First-principles data

BSE on r²SCAN predicts that Ca$_{2}$BiF in P2$_{1}$/c has a linear dichroism at the F 1s absorption edge of 0.55 Mb and an energy of the first F K-edge peak below the conduction band minimum (BSE) of 0.1 eV.

BSE on r²SCAN gives LiTl4F5 in I4/m a linear dichroism at the F 1s absorption edge of 1.22 Mb and an energy of the first F K-edge peak below the conduction band minimum (BSE) of -0.1 eV.

BSE on r²SCAN predicts that Sr$_{3}$AlO$_{4}$F in I4/mcm has a linear dichroism at the F 1s absorption edge of 3.02 Mb and an energy of the first F K-edge peak below the conduction band minimum (BSE) of 0.4 eV.

BSE on r²SCAN predicts that Pr$_{2}$CF$_{2}$ in P$\bar{3}$m1 has a linear dichroism at the F 1s absorption edge of 0.59 Mb and an energy of the first F K-edge peak below the conduction band minimum (BSE) of -0.3 eV.

BSE on r²SCAN predicts that HoBr$_{2}$F in P6$_{3}$/mmc has a linear dichroism at the F 1s absorption edge of 0.96 Mb and an energy of the first F K-edge peak below the conduction band minimum (BSE) of -0.1 eV.

BSE on r²SCAN predicts that SO$_{2}$F$_{2}$ in P4$_{1}$2$_{1}$2 has a linear dichroism at the F 1s absorption edge of 2.28 Mb and an energy of the first F K-edge peak below the conduction band minimum (BSE) of 5.7 eV.

BSE on r²SCAN gives Ni2In-type CaF$_{2}$ in P6$_{3}$/mmc a linear dichroism at the F 1s absorption edge of 2.29 Mb and an energy of the first F K-edge peak below the conduction band minimum (BSE) of 1.1 eV.

BSE on r²SCAN gives RbSeO2F in Pnma a linear dichroism at the F 1s absorption edge of 5.11 Mb and an energy of the first F K-edge peak below the conduction band minimum (BSE) of 3.1 eV.